Within r²SCAN+rVV10//rev-vdW-DF2, WO2Cl2 adsorbed on W(110) (remark: the same calculation in rev-vdW-DF2 missed its lab check on binding energies; a pose with a barely broken bond is lower; some starts fell apart, so it may be short-lived) is found to have a harmonic free energy of adsorption at 10 Pa (200 °C) of -3.22 eV, a harmonic free energy of adsorption at 10 Pa (300 °C) of -2.94 eV and a harmonic free energy of adsorption at 10 Pa (400 °C) of -2.66 eV.
Within r²SCAN on HSE06 geometries, Al(Zr) in monoclinic ZrO2 (charge +1, spin 1, about C1 symmetry, nucleus: O with 1 Al at 2.10 Å and 2 Zr at 2.28 to 2.41 Å, with the most spin) (remark: a lower, rearranged state exists; in a test radical the isotropic part was over 25% off the all-electron value) is found to have an isotropic ¹⁷O hyperfine coupling a of -50.9 MHz and an axial ¹⁷O hyperfine coupling b (A∥ = a + 2b) of -57.9 MHz.